DFT results

We ran SevenNet-l3i5 (machine-learned potential) on a two-dimensional (2D) nanosheet of titanium tin selenide TiSn2Se6 (C2/m) (1L nanosheet) (remark: doubtful: it includes the strain energy of another functional's geometry) and found that its formation enthalpy is -0.60 eV per atom.
When Sb4Se3Te3 (Pm) is calculated with PBE+D3(BJ), the formation enthalpy is -0.16 eV per atom.
Experimentally, FeSe (P4/nmm) has a formation enthalpy of -75.3 kJ/mol (298 K). We ran rev-vdW-DF2 on iron(II) selenide (P4/nmm) (remark: doubtful) and found that its formation enthalpy is -0.28 eV per atom.
When GaIn3As2N2 (Pm) is calculated with LDA (remark: doubtful: it includes the strain energy of another functional's geometry), the formation enthalpy is -0.12 eV per atom.
When EuO (Fm-3m) is measured, the formation enthalpy is -592 kJ/mol (298 K). When europium monoxide (Fm-3m) is calculated with r2SCAN (remark: doubtful: it includes the strain energy of another functional's geometry), the formation enthalpy is -3.04 eV per atom.
We ran PBE on cobalt distannide (I4/mcm) and found that its formation enthalpy is -0.05 eV per atom.
When ordered HgS0.2Te0.8 (Imm2) is calculated with LDA, the formation enthalpy is -0.16 eV per atom.
We ran r²SCAN+SOC on a two-dimensional (2D) nanosheet of tin platinum selenide SnPtSe4 (P2/m) (1L nanosheet) (remark: doubtful: it includes the strain energy of another functional's geometry) and found that its formation enthalpy is -0.41 eV per atom.
We ran PBE on TaNb7N8 (Pmm2) (remark: doubtful: it includes the strain energy of another functional's geometry) and found that its formation enthalpy is -1.31 eV per atom.
We ran PBEsol on Ru2Ir2CuAl3 (I-4m2) and found that its formation enthalpy is -0.53 eV per atom.
When a two-dimensional (2D) nanosheet of α-magnesium chloride (R-3m) (1L nanosheet) is calculated with r²SCAN+D4 (remark: doubtful: it includes the strain energy of another functional's geometry), the formation enthalpy is -2.18 eV per atom.
When RuRhAl2 (P4/mmm) is calculated with PBEsol, the formation enthalpy is -0.88 eV per atom.